DFT results

With r2SCAN meta-GGA, we obtain for NaCaAlF6 (P21/c) an Al 3p orbital occupancy per atom of 0.5, a mean energy of the filled aluminum 3p states measured from the valence band edge of -2.77 eV, a F 2p orbital occupancy per atom of 5.7 and a mean energy of the filled fluorine 2p states measured from the valence band edge of -1.46 eV.
With r2SCAN meta-GGA, we obtain for YIrC (P4₂/mmc, #131) an interband ε_2 at 3 eV of 8.7 and an interband ε_2 at 5 eV of 6.0.